Calculated properties

Crystal  Space group  System  Theory  Em(V_Na) along the lowest-barrier path (MLIP) [eV]
NaMgF3  Pnma  ion: Na, by: vacancy, directions: 1  a learned potential (on structures that it relaxed and DFT didn't)  1.21